DFT results

| Formula | Case | Functional | Remark | Infrared intensity (per cell, summed over both in-plane directions) [km/mol] |
|---|---|---|---|---|
| SiO₂(101) (α-cristobalite, 4.9 single silanols/nm²) | band of the Si-O stretch of OH bonded to Si (mixed with the bend of OH bonded to Si; motion of the slab's own bonds; 5 modes per cell) at the reacting site before the step Zn-O-H* + HfCl4 → Zn-O-HfCl3* + HCl (earlier: ZnMe2 binds at O-H and loses Me as CH4, then H2O replaces the grafted group's Me with OH, releasing CH4), cell area 1.6 nm² | GGA-PBEsol | not checked against measurements; rough, from few k-points | 610 |